Within r2SCAN+rVV10, the reaction Si2H6(g) → SiH3* + SiH3* (dissociative adsorption) at the two atoms of one dimer (bare Si and bare Si) on otherwise Cl-covered Si(001)-2×1 (2.36 nm² cell) is found to have a Si-Si distance at the transition state (a bond that the reaction forms, shorter of two) of 3.02 Å, a Si-Si distance at the transition state (a bond that the reaction forms, longer of two) of 3.37 Å, a d(Si–Si) at the TS (bond cleaved) of 2.41 Å and a ν_i(TS), lower bound of 74 cm-1.